First-principles data

Crystal, Space group, System, Functional, Result
Mg2Pd3Au, Cmmm, (010) surface, r2SCAN, surface energy 1.38 J/m2
Li3BS3 (lithium orthothioborate), No. 62, -, r2SCAN, computed least direct gap 3.50 eV